Crystal  Space group  System  Theory  Total energy per atom referenced to zero strain [meV atom⁻¹]  Mean in-plane stress (negative in compression) [GPa]
In2GaP2As  I-4m2  ε_biax = +1.5% in the (001) plane  BEEF-vdW  2.943  1.228